compound & system & method & shortest distance from the molecule's I to the surface's Ti [angstrom] & Δz of the precursor's Si from the undisturbed layer's top heavy atom, positive above it [angstrom] & net molecular charge in the adsorbed state (Bader partitioning) [e] \\
\hline
TiN(100) (clean surface) & SiH2I2 adsorbed on a full inhibitor layer of aniline (bound by aniline → C6H6N* + ½ H2; 4.5 per nm²), less one molecule per cell,, 1.78 nm² supercell & r2SCAN+rVV10 & 3.09 & -2.4 & 0.03 \\